Formula, Space group, Theory, Result
IrNb2B2, Immm, r2SCAN, elastic constant C44 128 GPa; elastic constant C55 202 GPa; elastic constant C66 210 GPa
HfMg2Sc2, I4/mmm, r2SCAN, V/N 23.2 Å3/atom
Al8Zn3CdS16, R3m, r2SCAN, electric field gradient Vzz at Cd 0.123 ×10²¹ V/m²; asymmetry parameter of the electric field gradient at Cd 0.00
RhCuS2, R-3m, r2SCAN shifted to the HSE06 gap, "calculated blueshift of the absorption onset from the bandgap 0.57 eV; direct absorption onset at α = 10 μm⁻¹ 2.34 eV; coefficient of direct absorption for 589 nm light 0.00 per μm; ideal solar cell efficiency η (thickness L = 0.5 μm, direct absorption) 12.5 %"
Zn4Au8Ba, I4/mmm, r2SCAN, reflectivity at 450 nm 69 %; reflectivity at 550 nm 77 %; reflectivity at 633 nm 77 %; reflectivity at 650 nm 77 %
AuLaO, P4/nmm, r2SCAN, elastic constant C11 126 GPa; elastic constant C12 52.7 GPa; elastic constant C13 61.1 GPa; elastic constant C33 114 GPa; elastic constant C44 3.1 GPa; elastic constant C66 49.1 GPa
HfFeGa5, P4/mmm, r2SCAN, V/N 16.0 Å3/atom
SnPd6Sc, P4/mmm, r2SCAN, interband part of Im ε(ω) at a photon energy of 3 eV 15; interband part of Im ε(ω) at a photon energy of 5 eV 7.0